Calculated properties

formula  space group  system  theory  remark  result
amorphous oxide of In and Zn in the atomic ratio 2:1  -  O atom (bonded to 3 In and 1 Zn at 1.97 to 2.28 Å), non-defective cell, melt-quench realization 8  HSE06 on r²SCAN geometries  such values missed their lab check; a learned potential made the glass  ¹⁷O QCC (C_Q) -2.15 MHz
bare AlN(10-10)  -  surface Al atom (bonded to 3 N, and to F of the adsorbate; 0.1 Å below the adsorbate-free surface's top heavy atom) beside reacted hexafluoroacetylacetone (enol) (split into C5H2F5O2 (on Al and N) and F (on Al)), coverage 1.08 per nm²  r²SCAN ΔSCF on r²SCAN+rVV10 geometries  its lab check passed, but had no case like this; other products may be lower  E_B(Al 2p3/2) − E_B(substrate Al 2p3/2) 0.90 eV; Al 2p3/2 XPS shift due to initial-state effects, measured from the substrate's own peak 0.66 eV; Al 2p3/2 final-state shift vs. the substrate line 0.24 eV
a-InGaZnO (In:Ga:Zn = 1:4:1)  -  O atom (bonded to 2 Ga and 1 Zn at 1.83 to 1.93 Å), non-defective cell, melt-quench realization 6  r²SCAN  such values missed their lab check; a learned potential made the glass  ¹⁷O QCC (C_Q) 5.86 MHz; asymmetry η_Q of the quadrupole coupling tensor 0.09
β-Si3N4 (0001) surface holding 6.0 F atoms and 6.0 NH species per nm²  -  Hf atom (bonded to 4 O, and to F of the surface) of intact adsorbed Hf(OMe)4, adsorbed at an areal density of 0.67/nm²  r²SCAN+rVV10  at best metastable, as a reacted form is lower  minimum Hf–O bond length 1.90 Å; maximum bond distance r_max(Hf–O) 1.97 Å; length of the Hf-F bond to the substrate 2.38 Å; height above the topmost non-hydrogen atom of the adsorbate-free surface 2.3 Å
clean GaN(0001) with N adatoms, strained by −3.0% in its plane  -  reaction 2 N (adatoms) → N2(g) (desorption of a group V dimer) at two adatoms in neighbouring hollows (bare N and bare N), not counting the cost of moving one adatom there from the 2×2 pattern, 0.99 nm² cell  HSE06-D3(BJ)//r²SCAN+rVV10  not checked against measurements  E_rxn to fully separated products 0.31 eV
pristine Ir(111)  -  band of the scissor of CH2 bonded to C and Ir (mixed with the bend of CH bonded to two C and Ru; one mode per cell) at the reacting site after the step Ru(EtCp)2 → C14H17Ru* + H* (Ru(EtCp)2 dissociates at a C-H bond of an ethyl's CH3), 1.0 nm² supercell  r²SCAN+rVV10  the product may have lower forms  proportion of the band due to the named motion 63 %
reaction Al(CH3CH(CH2)CH3)I2* → Al(CH3CH(CH2)CH3)I* + I* on Al/Cu-terminated θ-CuAl2(101)  -  -  optB88-vdW//rev-vdW-DF2  the same calculation in rev-vdW-DF2 missed its lab check  activation barrier relative to the adsorbed reactant 0.01 eV; E_TS − E(gas-phase reactant) -1.98 eV
C  Fd-3m  Si on C's site next to a vacancy of C, charge 0, spin 1, about D3d symmetry, nucleus: C with 4 C at 1.52 to 1.55 Å, 1.52 Å from the atom with the most spin, mean of 12 alike  PBEsol on HSE06 geometries  -  isotropic HFCC for ¹³C -1.30 MHz; dipolar ¹³C hyperfine coupling constant T (A∥ = a_iso + 2T) 0.98 MHz; integrated spin magnetization in the atom's Voronoi volume 0.013 electrons
amorphous oxide of In and Zn in the atomic ratio 1:2  -  O atom (bonded to 2 In and 1 Zn; 3.22 Å from the defect) at an O vacancy holding one H (charge -1; as H on metal; the missing O was bonded to 3 In and 1 Zn; nearest metals In at 2.2 Å, In at 2.2 Å, Zn at 2.3 Å, In at 2.3 Å and In at 3.1 Å)  r²SCAN  not checked against measurements; a learned potential made the glass; it may ionize in a larger cell; metals trap two of the electrons, and in HSE06 such forms are almost never as stable as charge +1; without the cell's charged background, about 0.2 eV higher per unit of positive charge; with the core hole its sign may differ  initial-state chemical shift of the O 1s binding energy from its mean in the defect-free film -0.26 eV; initial-state contribution to the O 1s binding energy shift, referenced to the same atom with no defect present 0.08 eV
Ni  Fm-3m  kink in the B step (close-packed, with a triangular microfacet) on the (111) surface, using the kinked (13 15 7) surface without reconstruction, kink separation 8.6 Å, terraces of width 7.1 Å  GGA-PBEsol  -  kink relaxation energy (unrelaxed minus relaxed) 16 meV; additional missing neighbours per kink compared with the unkinked step (within 2.94 Å) 1
clean aluminum (111) surface  -  ordered monolayer of the carboxylic acid C13H26O2 (R-COOH → RCOO* + ½ H2, R = dodecyl), 4.84 × 10¹⁴ molecules/cm², 1 per cell  BEEF-vdW on rev-vdW-DF2 geometries  this kind of calculation missed its lab check; such changes were mostly too negative; a thicker slab binds a little more weakly  overlayer-induced change in work function ΔW -1.67 eV
MgZnO2 (Pmc21) with 6.25% of the Mg sites occupied by Zr (1.3×10²¹ cm⁻³)  -  neutral dopants arranged periodically in an ordered alloy, fixed undoped r2SCAN cell, without spin-orbit interaction  LAK on r²SCAN geometries  not checked against measurements  Fermi level relative to the conduction band minimum 1.508 eV